CoPtNi, (001) slab, film thickness ca. 13 Å, {0001} surface in the underlying hexagonal setting, Al substitution at the outermost Pt positions by WC -> net spin moment 0.74 μB per atom
L12 FeNi3(111) surface, slab thickness = 4.0 Å by GGA-PBEsol -> net spin moment 1.16 μB per atom